When a Zn atom (bonded to 5 O at 1.97 to 2.30 Å; 6.1 Å into the amorphous InGaZn4O7 from the interface) in a stack of amorphous InGaZn4O7 with an amorphous HfO2 overlayer is calculated with PBEsol ΔSCF on HSE06 geometries (remark: atoms' shifts narrowly missed their lab check; one small model of the interface), the zinc 2p binding energy minus its average over the interior of the amorphous InGaZn4O7 layer is -0.44 eV, the initial-state ΔBE(Zn 2p) vs. mean line in the a-InGaZn4O7 interior is -0.58 eV and the total minus initial-state Zn 2p core-level shift (both relative to the mean line inside the amorphous InGaZn4O7) is 0.14 eV.
When Li (space group Fm-3m) is calculated with RPBE (remark: not checked against measurements), the product of bulk resistivity and electron mean free path, ρ₀λ, for constant mean free path is 9.65 ×10⁻¹⁶ Ω m².
We ran harmonic transition-state theory on optB88-vdW//rev-vdW-DF2 on the reaction RuO(tmm)* → RuO* + tmm* on Ru(10-15) (tmm: trimethylenemethane) (remark: the same calculation in rev-vdW-DF2 missed its lab check on barriers) and found that its base-10 logarithm of the forward reaction rate constant in s⁻¹ at 200 °C is 6.8, its base-10 logarithm of the forward reaction rate constant in s⁻¹ at 300 °C is 7.9, its base-10 logarithm of the forward reaction rate constant in s⁻¹ at 400 °C is 8.7 and its log10(k_rev/s⁻¹) at 300 °C, per site at unit coverages is 7.2.
When full-Heusler SnZrNi2 is calculated with PBEsol + Boltzmann transport with electron-phonon scattering (remark: the same calculation in r2SCAN missed its lab check), the phonon-limited electrical resistivity at 295 K is 56.5 μΩ-cm and the λ_mfp at 295 K, from ρλ/ρe-ph is 2.38 nm.
When an O atom (bonded to 2 In and 1 Ga; 2.82 Å from the defect) at an O vacancy (charge +2; the missing O was bonded to 1 In, 1 Ga and 1 Zn; nearest metals In at 1.7 Å, Zn at 2.1 Å, Zn at 3.0 Å, Ga at 3.1 Å and Ga at 3.4 Å) in amorphous form of InGaZnO4 is calculated with LAK on r²SCAN geometries (remark: such values missed their lab check; a learned potential made the glass; includes a lasting rearrangement of the glass), the ¹⁷O quadrupolar coupling constant C_Q is 2.55 MHz.
We ran B2GP-PLYP-D3(BJ)//ωB97X-D3(BJ) on gaseous TaMe3 (name: trimethyltantalum) (remark: not checked against measurements; a ground state's spin is unsure; spin-contaminated) and found that its EA_v is -0.06 eV, its adiabatic electron affinity Eea is 0.20 eV and its first VDE of the corresponding monoanion is 0.45 eV.
When the reaction of NbCl5 with H2O2 to form Nb(OOH)Cl4 and HCl in the gas phase is calculated with r²SCAN-D4//ωB97X-D3(BJ) (remark: the same calculation in ωB97M-V missed its lab check on activation energies), the ΔH‡(298 K) relative to separated reactants on the singlet surface is -2.7 kJ/mol.
When gaseous YOCl (name: chlorooxoyttrium) is calculated with ωB97X-D3(BJ), the harmonic vibrational frequency of mode 1 of 3 (ascending order) is 127 1/cm, the harmonic vibrational frequency of mode 2 of 3 (ascending order) is 348 1/cm and the harmonic vibrational frequency of mode 3 of 3 (ascending order) is 882 1/cm.
We ran r²SCAN+rVV10 on a Cl atom (in Cl3Hf; bonded to Hf; one of 2 alike) of the adsorbed product of the step HfCl4 → HfCl3* + Cl* on bare Ir(111) (coverage 0.98 per nm²) (remark: the product may have lower forms) and found that its r(Cl-Hf) is 2.33 angstrom and its Δz above the uppermost heavy atom of the adsorbate-free surface is 3.7 angstrom.
When Si(OH)3–NHSiH3 in aqueous solution (before any attack on the bond shown by the dash) is calculated with B3LYP-D4/C-PCM, the Si–N(leaving group) distance is 1.702 angstrom.
When gaseous AlMeEt (name: ethyl(methyl)aluminium) is calculated with r²SCAN-D4//ωB97X-D3(BJ) (remark: not checked against measurements), the ionisation energy (vertical) is 6.98 eV, the EA_v is 0.49 eV, the adiabatic electron affinity Eea is 0.78 eV and the first VDE of the corresponding monoanion is 0.99 eV.
When nitrogen incorporated in place of oxygen in the amorphous In2O3 network is calculated with HSE (remark: a learned potential made the glass; not checked against measurements, and a related check on crystals missed; the sites that gave a value needn't be typical), the intersite standard deviation of the energy change on filling the oxygen vacancy (per ½N2 consumed, vacant site charge 0, filled site charge -1, εF at the CBM) is 0.36 eV and the intersite standard deviation of the energy change on filling the oxygen vacancy (per ½N2 consumed, vacant site charge +2, filled site charge -1, εF at the CBM) is 0.76 eV.
When the gas-phase fragmentation of SnCl3(OCH2CF3) into separated OCH2CF3⁺ (isomerized) and SnCl3⁻ ions by inelastic electron scattering is calculated with PBE0-D3(BJ)//ωB97X-D3(BJ) (remark: not checked against measurements), the 0 K thermochemical threshold energy is 6.89 eV.
When anatase TiO2 with 2 Sb for Ti and 2 N for O in 8 formula units (lowest arrangement found, stress-free, space group Pmm2, the ideal anatase cell's axes a ≤ b) is calculated with r²SCAN+rVV10 (remark: not checked against measurements), the lattice parameter a is 3.783 angstrom, the lattice parameter b is 3.816 angstrom, the cell length c is 9.882 angstrom and the cell volume per formula unit is 35.66 Å^3.
When wurtzite GaN containing 16.7 at.% scandium relative to total cations ((0001) film at +1% biaxial strain, one quasi-random Ga40Sc8N48 cell, single domain) is calculated with GGA-PBEsol (remark: the same calculation in r2SCAN+rVV10 missed its lab check), the substrate-clamped piezoelectric constant d33,f in the out-of-plane direction is 5.10 pm/V.
When polar orthorhombic (Pca21) ZrO2 with Ca on 3.12% of the cation sites, compensating vacancies on 1.56% of the O sites and uncompensated vacancies on 1.56% of the O sites (stress-free, one quasi-random Zr31CaO62 cell) is calculated with r²SCAN (remark: not checked against measurements), the lattice parameter a is 5.283 angstrom, the lattice constant b is 5.073 angstrom and the c-axis length is 5.111 angstrom.
We ran transition-state theory on r²SCAN+rVV10 on the reaction Si-H* + SiH2I2 → Si-I* + SiH3I on H-terminated Si(100)-(2×1), one H per surface dimer atom (1.18 nm² cell, gas at 10 Pa) (remark: this method missed its lab check on sticking probabilities) and found that its lg(r_net / s⁻¹) per site, competing pathways excluded, T = 150 °C is -13.2, its lg(r_net / s⁻¹) per site, competing pathways excluded, T = 250 °C is -10.6, its lg(r_net / s⁻¹) per site, competing pathways excluded, T = 350 °C is -8.9 and its lg(r_net / s⁻¹) per site, competing pathways excluded, T = 450 °C is -7.6.
When a nearest-neighbor V_Si–H_i pair in 4H-silicon carbide (space group P63mc, No. 186) (4H polytype, charge 0, spin 3/2, on the hexagonal site of Si, about C3v symmetry, nucleus: Si with 4 C at 1.88 to 1.89 Å, 4.61 Å from the atom with the most spin, mean of 3 alike) is calculated with r²SCAN on HSE06 geometries (remark: a state with opposed spins is lower; not HSE06's ground state; the isotropic part lacks core polarization), the Fermi-contact hyperfine coupling a for silicon-29 is -2.09 MHz and the ²⁹Si anisotropic hyperfine parameter b (with A∥ = a + 2b) is -0.49 MHz.
When a nearest-neighbor O_i–O_i pair in sapphire (aluminium oxide) (charge 0, C2 symmetry, atom: the other of the defect's two O, with 1 O and 2 Al as neighbours) is calculated with r²SCAN (remark: the structure may be metastable in r2SCAN), the on-site force constant along the stiffest axis (all other atoms fixed) is 56.6 eV/Å², the on-site force constant along the intermediate principal axis (all other atoms fixed) is 27.9 eV/Å² and the smallest eigenvalue of the on-site force-constant matrix with all other atoms held fixed is 6.73 eV/Å².
We ran LAK on r²SCAN geometries on an O atom (neighbours Ga at 1.87 Å (which has 4 O), Ga at 1.90 Å (4 O), Zn at 2.05 Å (4 O), Zn at 2.19 Å (4 O); H at 2.22 Å; 2.22 Å from the defect) at interstitial H (charge 0; as H on metal; nearest metals Zn at 1.8 Å, Zn at 1.8 Å, Ga at 2.4 Å, Ga at 2.7 Å and Zn at 3.0 Å) in non-crystalline In–Ga–Zn oxide with [In]:[Ga]:[Zn] = 1:3:6 (remark: a learned potential made the glass; the structure isn't a minimum in HSE06; this form is never the stable one in HSE06) and found that its ¹⁷O Fermi contact term is -41.5 MHz, its ¹⁷O hyperfine tensor eigenvalue closest to zero is -29.3 MHz, its principal ¹⁷O hyperfine coupling constant of intermediate magnitude is -29.4 MHz and its largest-magnitude principal value of the ¹⁷O hyperfine tensor is -65.7 MHz.
When Mo(321) with adsorbed MoH2 is calculated with RPBE//rev-vdW-DF2 (remark: the same calculation in rev-vdW-DF2 missed its lab check), the formation energy with respect to solid Mo and gas-phase H2 is -0.60 eV.
We ran B3LYP-D4/C-PCM with 12 explicit outer waters on the C4H5O4⁻ anion in water (singlet, protonated at carboxyl O; ligand, in any protonation state: succinate) and found that its avg. no. of H-bonds donated to outer H₂O is 1 and its mean number of H-bonds accepted by the solute from the outer waters is 6.3.
When the gas-phase dissociation Rh(C5Me5)(CO)⁺ → Rh(C5Me5)⁺ + CO is calculated with ωB97M-V//ωB97X-D3(BJ) (remark: not checked against measurements), the dissociation energy D_0 is 1.52 eV.
When gaseous Ga(CH2SiMe3)Cl2 (name: dichloro(trimethylsilylmethyl)gallium) is calculated with binary-encounter-Bethe (BEB) theory on Hartree-Fock orbitals with an ωB97M-V threshold (remark: not checked against measurements), the electron-impact TICS at 12 eV is 0.234 Å², the electron-impact TICS at 15 eV is 2.27 Å², the electron-impact TICS at 20 eV is 7.67 Å², the electron-impact TICS at 30 eV is 15.2 Å², the electron-impact TICS at 50 eV is 21.3 Å² and the electron-impact TICS at 70 eV is 22.6 Å².